Crystal  Symmetry  Case  Method  Result  experimental value
wadsleyite (magnesium orthosilicate)  #74  substitutional tellurium impurity at the magnesium site (Te_{Mg}) (site 2 of 3), 1 of 16 replaced  DD-RSH-CAM  calculated widest DOS gap near the Fermi level E_F 4.973 eV; calculated HOMO-LUMO energy gap ΔE_HL 4.973 eV  undoped Mg2SiO4 (forsterite, olivine, Pnma): band gap = 8.8 eV (approximate)
Al₂Ga₂AsSb₃  #115  -  DFT-HSE06  calculated widest DOS gap near the Fermi level E_F 1.138 eV; calculated HOMO-LUMO energy gap ΔE_HL 1.138 eV  -
InSr₂NaBr₆  #146  neutral vacant strontium site (Va_{Sr}) (site 2 of 2), 30-atom supercell  DFT-HSE06  calculated widest DOS gap near the Fermi level E_F 1.874 eV; calculated HOMO-LUMO energy gap ΔE_HL 1.212 eV  -
SnZrCa₂N₄  #10  neutral vacant calcium site (Va_{Ca}) (site 1 of 2), 32-atom supercell  HISS  calculated widest DOS gap near the Fermi level E_F 1.397 eV; calculated HOMO-LUMO energy gap ΔE_HL 0.754 eV; cell spin magnetic moment 2 μ_B; largest local magnetic moment (spin contribution) 0.446 μ_B  -
MgZn2S3  P63mc  -  DSH  calculated widest DOS gap near the Fermi level E_F 4.386 eV; calculated HOMO-LUMO energy gap ΔE_HL 4.386 eV  -
KSe (dipotassium diselenide)  #189  substitutional calcium impurity at the potassium site (Ca_{K}) (site 1 of 2), 1 of 18 replaced  DFT-HSE06  calculated widest DOS gap near the Fermi level E_F 0.895 eV; calculated HOMO-LUMO energy gap ΔE_HL 0.000 eV  -
Ga₂S₂Se  #109  neutral vacant sulfur site (Va_{S}), 40-atom supercell  HISS  calculated widest DOS gap near the Fermi level E_F 3.155 eV; calculated HOMO-LUMO energy gap ΔE_HL 3.155 eV  -
Ga₂In₂P₃As  #160  -  r2SCAN+rVV10  calculated widest DOS gap near the Fermi level E_F 0.508 eV; calculated HOMO-LUMO energy gap ΔE_HL 0.508 eV  -
ZnK₂Si₂O₆  #20  substitutional sulfur impurity at the oxygen site (S_{O}) (site 4 of 4), 1 of 24 replaced  RS-DDH  calculated widest DOS gap near the Fermi level E_F 7.057 eV; calculated HOMO-LUMO energy gap ΔE_HL 7.057 eV  -
Ga₂MnS₃Te  #1  neutral antisite gallium on the tellurium sublattice (Ga_{Te}), 35-atom supercell  DFT-HSE06  calculated widest DOS gap near the Fermi level E_F 1.494 eV; calculated HOMO-LUMO energy gap ΔE_HL 1.494 eV; cell spin magnetic moment 24 μ_B; largest local magnetic moment (spin contribution) 4.466 μ_B  -
Be2Si2PAs3  C2  Sn substituting for As (site 2 of 2), 1 in 24  DFT-HSE06  calculated widest DOS gap near the Fermi level E_F 1.033 eV; calculated HOMO-LUMO energy gap ΔE_HL 0.000 eV  -
TaLa₂KO₆  #146  -  DD-r2SCANH  calculated widest DOS gap near the Fermi level E_F 6.172 eV; calculated HOMO-LUMO energy gap ΔE_HL 6.172 eV  -